Calculated properties

formula & system & method & remark & energy of the heaped or upright form less the flat-lying form [eV] \\
\hline
4-atom copper nucleus on the clean NiAl(110) surface & prior to any reaction with the substrate & r²SCAN+rVV10 & this method missed its lab check & 0.64 \\